Calculated properties

Formula, Symmetry, Case, Functional, Wavenumber of the lowest-lying optical phonon at the Brillouin zone centre (negative if imaginary) [cm⁻¹]
Ba3SiO5, P-43m, -, MACE-MPA-0+D3(BJ) (machine-learned potential), 30.28
AtCd2P, I-42d, -, PET-MAD-S 1.6+D3(BJ) (machine-learned potential), 23.46
AgCdCuSiTe4, I-4, +2% equibiaxial strain in (110), SevenNet-l3i5 (machine-learned potential), 35.13
Ca2BiBr, R-3m, "+2% uniaxial strain along [0001], other dimensions held", HSE06 hybrid DFT, 17.47